First-principles data

SrLa3Mg4 (space group I41/amd) / PET-OMat-S (machine-learned potential) / V/N: 32.5 Å³/atom
MgCdS2 (space group P3m1), +2% biaxial strain in the (10-10) plane, other dimensions held / MS1 / calculated direct band gap: 2.349 eV
tetragonal TaTi4C5 (space group I4/m) / DFT-LDA / electronic DOS in a window of about ±0.2 eV centered on the Fermi energy: 0.224 states/eV per atom
rhombohedral ordered LaAl0.5Ga0.5O3 (space group R-3) / G0W0+BSE / optical reflectivity at a wavelength of 589 nm: 12.60 % / RI at 589 nm: 2.101
tetragonal CuUSb2 (space group P4/nmm) / DFT-LDA / magnetization M: 0.56 μ_B/atom
trigonal CdRbSbCl6 (space group P312), under biaxial strain of +2.4% in the (0001) plane, other dimensions fixed / ωB97X / calculated direct band gap: 8.746 eV
rhombohedral ScMg2SbO6 (space group R3) / hybrid DFT (HSE06) / electron effective mass m*: 0.47 mₑ
SnTiSSe3, sheet / DFT (r2SCAN) (remark: doubtful) / vacuum work function: 6.05 eV
ZrN (space group P-62m) / MACE-MPA-0 (machine-learned potential) / Voigt–Reuss–Hill shear modulus: 88.46 GPa / E_Hill: 232.3 GPa / elastic constant C11: 322.3 GPa / elastic constant C12: 168.2 GPa / elastic constant C13: 120.9 GPa / elastic constant C33: 400.8 GPa [lab value: ZrN (NaCl type, Fm-3m): shear modulus 159 GPa; ZrN (fcc, Fm-3m): Young's modulus 510 GPa]
tetragonal NiEuGe3 (space group I4mm) / BEEF-vdW (remark: doubtful: it includes the strain energy of another functional's geometry) / ΔH_f: -0.46 eV/atom
tetragonal SnNiCa (space group P4/nmm), ε_[001] = -2%, uniaxial / PBEsol+DMFT / calculated E_g: 0.00 eV
MgGeN2 (space group R-3m) / DFT (PBEsol) (remark: without LO-TO splitting) / ω_max(Γ): 670 1/cm
tetragonal Ag2LiSbSe4 (space group P-42m) / PET-OMat-S (machine-learned potential) / V/N: 35.3 Å³/atom
cubic Bi2Cs (space group Fd-3m) / DFT (PBEsol) (remark: doubtful) / ΔH_f: -0.38 eV/atom
rhombohedral Ga6InSb7 (space group R3m) / MACE-MPA-0 (machine-learned potential) / lowest ω_opt(Γ) (< 0 if imaginary): 23.53 1/cm
Sc3Zr3VBi2 (space group P-62m) / r2SCAN+SOC / calculated E_g: 0.00 eV
monoclinic SbAlI6 (space group C2/m) / GW (G0W0@r2SCAN) / calculated E_g: 3.65 eV
monoclinic Cd3SbI3 (space group Pm) / SG4 / electron effective mass m*: 0.14 mₑ
hexagonal Zr5HfSe6 (space group P-62m) / optB86b-vdW / electronic DOS in a window of about ±0.4 eV centered on the Fermi energy: 0.466 states/eV per atom
rhombohedral LuSF (space group R-3m), +2.25% shear deformation between [0001] and [11-20] / hybrid DFT (HSE06) / calculated direct band gap: 4.296 eV / hole effective mass m_h* harmonically averaged over directions: 0.536 mₑ
ilmenite-type ZnSiO3 (space group R-3) / hybrid DFT (HSE06) / unit-cell edge length a: 4.749 Å / c lattice constant: 13.83 Å / volumetric mass density: 5.218 g/cm3 / mean distance to the closest neighbouring atom: 1.812 Å / shortest Si nearest-neighbour distance: 1.770 Å / first-shell Si bond distance (max.): 1.807 Å [lab value: a = 4.746, c = 13.757 Å (ilmenite), density 5.253 g/cm³ (ilmenite, X-ray density, powder X-ray diffraction)]
tetragonal GaFe5 (space group P4/mmm) / DFT (r2SCAN) / magnetization M: 2.16 μ_B/atom
orthorhombic GaTi5 (space group Cmmm) / DFT (PBEsol) / lowest ω_opt(Γ) (< 0 if imaginary): 154.9 1/cm
trigonal Mo2Sn3SSe9 (space group P3m1) / r2SCAN+rVV10 / electronic DOS in a window of about ±0.4 eV centered on the Fermi energy: 0.331 states/eV per atom
Ti2PdNi3Al2 (space group P3m1), +1% uniaxial strain along [1-100] / DFT (r2SCAN) / electronic DOS in a window of about ±0.2 eV centered on the Fermi energy: 0.665 states/eV per atom / strain energy: 0.833 meV/atom / stress along the uniaxial loading direction (positive for tension): 2.005 GPa
orthorhombic CuRuCaSi2 (space group F222), I-4m2 configuration / MACE-MPA-0 (machine-learned potential) / V/N: 16.6 Å³/atom
monoclinic Al2GaInBAs5 (space group Cm) / DFT (r2SCAN) / ΔH_f: -0.33 eV/atom
rhombohedral Sc2MgGeO6 (space group R3), fixed MgSc2HfO6 cell / DSH / calculated E_g: 6.55 eV
trigonal Zr2N2Te (space group P-3m1), ε_[11-20] = -0.75%, uniaxial / r2SCAN-L / electronic DOS in a window of about ±0.2 eV centered on the Fermi energy: 0.116 states/eV per atom
rhombohedral BiScCa2O6 (space group R-3) / DFT (PBEsol) / calculated direct band gap: 2.474 eV
rhombohedral Sb3Te4 (space group R-3m), under an applied pressure of 3 GPa / mBEEF / electronic DOS in a window of about ±0.2 eV centered on the Fermi energy: 0.474 states/eV per atom
tetragonal ordered Mg0.2Cd0.4Hg0.4Te (space group I-4m2) / MS2 / calculated direct band gap: 0.465 eV